DFT results

A surface Zn atom (bonded to 3 O, and to Si of the adsorbate; 0.3 Å above the adsorbate-free surface's top heavy atom) beside the adsorbed product of the step Si2Cl6 → SiCl3* + SiCl3* (SiCl3 = trichlorosilyl) on pristine (10-10)-oriented slab of wurtzite-phase ZnO (surface coverage 0.75 nm⁻²) was studied in r2SCAN on r2SCAN+rVV10 geometries (remark: the product may have lower forms), where its Zn Bader charge (ground state) equals 0.98 e and its Bader charge of Zn with the core hole (hole charge included) equals 1.44 e.